Compound & System & Functional & Largest Cl-Zr-N angle [degrees] \\
\hline
gaseous ZrCl3(NHtBu) & name: (tert-butylamido)trichlorozirconium & ωB97X-D3(BJ) & 110 \\
gaseous ZrCl3(NHMe)⁻ & doublet, anion of: trichloro(methylamido)zirconium & ωB97X-D3(BJ) & 127 \\
gaseous ZrCl4(NMe3)⁻ & doublet, anion of: tetrachloro(trimethylamine)zirconium & ωB97X-D3(BJ) & 177 \\